crystal  space group  system  functional  remark  result
L10 CoPt  P4/mmm  In substituting for Pt, 25% In  GGA-PBEsol  -  DOS near E_F (about ±0.4 eV) 1.307 states/eV per atom; degree of spin polarisation around E_F -58.89 %; net spin magnetic moment per cell 6.886 Bohr magnetons; max. atomic spin moment m_s 1.577 Bohr magnetons
Tl2SnTe5  No. 69  neutral antisite Tl on the Te sublattice (Tl_{Te}) (site 2 of 4), 32-atom supercell, referenced to the pure elements  HSE  doubtful: it includes the strain energy of another functional's geometry  formation enthalpy 0.1 eV
Ag2SiS3  Cmc21  (100) surface, 5.7 Å film  r²SCAN  -  ionization potential (IP) 6.0 eV
Hg2Zn3Se4Te  No. 8  -  PET-OMAD-S (machine-learned potential)  -  average volume per atom 26 Å^3/atom
TlAlPo2 (101)  No. 140  thickness t = 8.1 Å  HSE  -  ionization potential (IP) 4.9 eV
In3Ga2As5  C2  (100) surface, 14.0 Å film  r²SCAN  -  electron affinity χ 3.6 eV
Y2Sb4O8BrCl  No. 139  -  r²SCAN  -  average volume per atom 16 Å^3/atom
Ag2TeS  No. 7  neutral Ag-site vacancy (V_{Ag}) (next to 3 Ag, 2 S and 1 Te), supercell of 32 atoms  GGA-PBEsol  -  average displacement of first-nearest-neighbor atoms away from the defect site -0.161 angstrom; max. displacement of host atoms 0.717 angstrom
stannite Cu2HgSnSe4  I-42m  Be substituting for Sn, 1 in 4  GGA-PBEsol  -  substitution energy 0.0 eV
Nb8Al  No. 69  neutral Nb-site vacancy (V_{Nb}) (next to 1 Al and 13 Nb), 36-atom cell, Al-rich growth conditions  GGA-PBEsol  -  formation enthalpy 2.9 eV
Ni5PdGe3  No. 38  -  r²SCAN  -  E_f -0.3 eV atom⁻¹
NbWV2O8  No. 8  -  r²SCAN  -  unit cell dimension a 12.45 angstrom; lattice constant b 3.866 angstrom; lattice constant c 6.594 angstrom
V7Co6  -  (10-11)-oriented film, thickness ≈ 8 Å, Ni substituted for the outermost Co  r²SCAN  doubtful: the cells may differ in a second way, such as a distortion that only some of them made, so their differences needn't come from the stated change  magnetization M 0.5 μ_B/atom
Ag2GaAl6  C2/m  -  PET-MAD-S 1.6 (machine-learned potential)  doubtful; without LO-TO splitting  highest Γ-point phonon frequency 290 cm^-1
Mg4Au5Cu  No. 123  Mg-site Cd (Cd_{Mg}) (8-fold site), site fraction 1/16  PET-OMAD-S (machine-learned potential)  -  substitution energy 0.7 eV
Ni6In2SnSb  P2  Pb substituting for In (site 2 of 2), 1 in 6  r2SCAN+rVV10+SOC  -  DOS near E_F (about ±0.4 eV) 0.578 states/eV per atom
Rb2Cu2STe  Amm2  As substituting for S, 1 in 6  r2SCAN+D3(BJ)-ATM  -  net spin magnetic moment per cell 1 Bohr magnetons; max. atomic spin moment m_s 0.267 Bohr magnetons
SrPdPO5  C2/c  -  HISS  doubtful: a missing or small moment may come from starting with too little spin, or none  DOS near E_F (about ±0.4 eV) 0.060 states/eV per atom
Mn6N  No. 12  neutral N self-interstitial (N_{i}), supercell of 28 atoms  SCAN  -  DOS near E_F (about ±0.4 eV) 1.115 states/eV per atom
Rh3Ni7 (100)  No. 12  thickness t = 12.7 Å  MACE-MPA-0 (machine-learned potential)  -  surface formation energy 2.4 J/m^2
La2ZnIrO6 (010)  No. 14  thickness t = 5.7 Å  GGA-PBEsol  -  ionization potential (IP) 4.4 eV
La5As3PSb  No. 8  -  GGA-PBEsol  -  DOS near E_F (about ±0.4 eV) 0.220 states/eV per atom; mixing energy relative to La5P4Sb and La5As4Sb in the C2/m structure 1.657 meV atom⁻¹
Ag2BrI  P63mc  sheet, 3 layers  rev-vdW-DF2  doubtful  ionization potential (IP) 6.2 eV
CaCu4As2  No. 166  Cu-site Hg (Hg_{Cu}) (next to 4 As and 6 Cu), site fraction 1/16  GGA-PBEsol  doubtful  substitution energy 1.0 eV